SrAgPO4 in I-4, tetragonal (at the lattice parameters of CaAgPO4) was studied in AM05, where its ε_∞ (isotropic average) equals 2.809, its zero-frequency electronic refractive index (directional average) equals 1.676 and its signed birefringence (n_ε − n_ω) equals -0.020. BiTeF in P63mc (+2% biaxial strain in the (0001) plane) was studied in LDA (remark: doubtful), where its ε_∞ (isotropic average) equals 9.578 and its zero-frequency electronic refractive index (directional average) equals 3.095. Mg4ClF7 in Pm, monoclinic was studied in r2SCAN+D3(BJ), where its ε_∞ (isotropic average) equals 1.982 and its zero-frequency electronic refractive index (directional average) equals 1.408. YAgSn2S4 in P2/m, monoclinic (uniaxial [001] strain of +2%, laterally clamped) was studied in PBEsol (remark: doubtful), where its ε_∞ (isotropic average) equals 13.43 and its zero-frequency electronic refractive index (directional average) equals 3.664. CsRbCa2Bi2 in P4mm, tetragonal was studied in BLYP (remark: doubtful), where its ε_∞ (isotropic average) equals 6.889 and its zero-frequency electronic refractive index (directional average) equals 2.625. Within PBEsol, HgGaAlTe3Se in P1, triclinic (remark: doubtful) is found to have an ε_∞ (isotropic average) of 10.56 and a zero-frequency electronic refractive index (directional average) of 3.249. Within PBEsol, Mg3Zn2Se2Te3 in R3m, rhombohedral (+1% (10-10) biaxial strain) (remark: doubtful) is found to have an ε_∞ (isotropic average) of 6.595 and a zero-frequency electronic refractive index (directional average) of 2.568. Within r²SCAN, HgMg3Te4 in P-43m is found to have an ε_∞ (isotropic average) of 6.302, a zero-frequency electronic refractive index (directional average) of 2.510 and a signed birefringence (n_ε − n_ω) of 0.000.